First-principles data

At the r2SCAN meta-GGA level, a Zn atom (bonded to 5 O; 2.73 Å from the defect) at interstitial H (charge -1; as a hydroxyl; nearest metals Zn at 2.4 Å, Ga at 2.5 Å, Zn at 2.6 Å, Ga at 2.7 Å and Zn at 2.7 Å) in amorphous In-Ga-Zn oxide (In:Ga:Zn = 1:2:1) (remark: such values missed their lab check; a learned potential made the glass; it may ionize in a larger cell; metals trap two of the electrons, and in HSE06 such forms are almost never as stable as charge +1) shows a quadrupole coupling C_Q of ⁶⁷Zn of 15.9 MHz and a field-gradient asymmetry η of 0.30.
At the HSE06 on r²SCAN geometries level, a Zn atom (neighbours O at 1.91, 1.99 and 2.00 Å; H at 1.62 Å; nearest metal In at 3.01 Å; 1.62 Å from the defect) at an O vacancy holding one H (charge -1; as H on metal; the missing O was bonded to 2 In and 1 Zn; nearest metals Ga at 1.1 Å, Zn at 1.8 Å, Zn at 2.0 Å, In at 3.3 Å and Zn at 3.4 Å) in amorphous indium gallium zinc oxide with an atomic ratio of In:Ga:Zn = 3:1:1 (remark: such values missed their lab check; a learned potential made the glass; it may ionize in a larger cell; metals trap two of the electrons, and in HSE06 such forms are almost never as stable as charge +1) shows a quadrupole coupling C_Q of ⁶⁷Zn of 16.1 MHz and a field-gradient asymmetry η of 0.50.
At the r2SCAN meta-GGA level, a Zn atom (bonded to 4 O; 3.10 Å from the defect) at an O vacancy (charge 0; the missing O was bonded to 1 Ga and 2 Zn; nearest metals Zn at 1.3 Å, Ga at 1.8 Å, Zn at 2.8 Å, Ga at 3.0 Å and Zn at 3.1 Å) in a-Ga-Zn-O (cation ratio Ga:Zn = 2:1) (remark: such values missed their lab check; a learned potential made the glass; includes a lasting rearrangement of the glass) shows a quadrupole coupling C_Q of ⁶⁷Zn of 27.3 MHz and a field-gradient asymmetry η of 0.21.
At the HSE06 on r²SCAN geometries level, a Zn atom (bonded to 4 O; 3.66 Å from the defect) at an O vacancy (charge +2; the missing O was bonded to 2 In, 1 Ga and 1 Zn; nearest metals In at 2.2 Å, Ga at 2.3 Å, In at 2.3 Å, Zn at 2.9 Å and Zn at 3.4 Å) in amorphous In-Ga-Zn oxide (In:Ga:Zn = 2:1:3) (remark: such values missed their lab check; a learned potential made the glass; includes a lasting rearrangement of the glass) shows a quadrupole coupling C_Q of ⁶⁷Zn of 18.5 MHz.